First-principles data

ZrF₂* scission to ZrF* + F* on Si-terminated ZrSi₂ (021) (axis convention c < a < b) by rev-vdW-DF2 -> Zr-F distance in the transition state (breaking bond) 2.66 Å, magnitude of the transition state's imaginary frequency (rigid slab) 85 cm-1, net Bader charge on the adsorbate in the transition state 0.13 e, zero-point correction to the forward barrier -0.01 eV
amorphous In-Ga mixed oxide with a molar In-to-Ga ratio of 1:2, O atom (neighbours Ga at 1.87 Å (which has 5 O), In at 2.10 Å (5 O), In at 2.17 Å (6 O), In at 2.47 Å (6 O)), defect-free, quenched sample 5, 1 eV broadening, energy scale calibrated to ZnO's measured peak by r2SCAN with a full core hole (remark: such values missed their lab check; a learned potential made the glass) -> onset of the O K-edge absorption (where the cross-section reaches 0.25 Mb) 532.05 eV, centroid of the O K-edge absorption (over 528 to 548 eV) 538.73 eV, peak energy of the O K-edge absorption (1st of 3 peaks) 533.5 eV, peak energy of the O K-edge absorption (2nd of 3 peaks) 539.3 eV, peak energy of the O K-edge absorption (3rd of 3 peaks) 543.4 eV
Si (space group Fd-3m), cleavage on the (310) plane, with a stepped cut in a cell of 10.18 × 10.18 Å at 115° by r2SCAN+rVV10 on r2SCAN geometries (remark: not checked against measurements) -> relaxed work of separation (both faces together, for the lowest structure found in r2SCAN) 3.56 J/m²
Mo(110)-(2×1)-O, 0.5 ML O in threefold hollow sites, one impact of a neutral 15 eV Ar atom, incident along the normal, aimed at a point 0.1 Å from the highest Mo atom, on a line that passes 1.77 Å from O 1.1 Å above the top and 1.78 Å from O 1.1 Å above the top, slab at 0 K by r2SCAN molecular dynamics (remark: one trajectory, not a mean) -> kinetic energy of the atoms that stay (at the run's end, after 334 fs) 2.99 eV, gain in potential energy (at the run's end, after 334 fs) 4.80 eV, energy carried off by the damping that stands for the surrounding solid (at the run's end, after 334 fs) 1.82 eV
HfZrO4 (space group Pc), F on O's site next to La on Zr's site, polar orthorhombic phase, Hf and Zr in alternate (001) planes, charge -1, spin 1/2, on the O site with 1 Hf and 2 Zr at a mean 2.11 Å, about C1 symmetry, nucleus: O with 2 Zr at 2.01 to 2.21 Å and 1 Hf at 2.08 Å, 2.21 Å from the atom with the most spin by HSE06 (remark: this charge is never the stable one) -> principal ¹⁷O hyperfine value (smallest in size) -0.34 MHz, principal ¹⁷O hyperfine value (middle in size) -0.79 MHz, principal ¹⁷O hyperfine value (largest in size) -10.9 MHz, core-polarization part of the isotropic ¹⁷O hyperfine coupling 1.86 MHz
AuAl₂ (space group Fm3̄m), K_Al defect, rich limits set by the pure elements or spontaneous vacancies, ignoring other compounds by PBEsol on r2SCAN geometries (remark: not checked against measurements; may not be converged with the cell's size) -> solution energy (Au-rich, K from bulk K) 2.55 eV, solution energy (Al-rich, K from bulk K) 3.23 eV
Al(C₂H₅)₃ adsorbed on the mixed aluminum/cobalt-terminated (110) face of CoAl already covered with 2.2 PF₃ species per square nanometer, 0.91 nm² cell by optB88-vdW//rev-vdW-DF2 (remark: the same calculation in rev-vdW-DF2 missed its lab check on clean surfaces; an adsorbed state may be short-lived; it may split as it lands) -> adsorption energy (negative if bound) -1.31 eV, change in adsorption energy from the clean surface (positive if weaker) 0.36 eV
TiSi2 (space group Fddd), randomly placed Zn atoms on Si sites, 6.2 per 100 lattice sites, or 9% of the Si sites by PBEsol -> typical distance from Zn to the nearest Zn 3.12 Å, typical distance from Zn to the nearest Ti 2.61 Å, typical distance from Zn to the nearest Si 2.54 Å, typical distance from Ti to the nearest Ti 3.14 Å, typical distance from Ti to the nearest Si 2.53 Å, typical distance from Si to the nearest Si 2.52 Å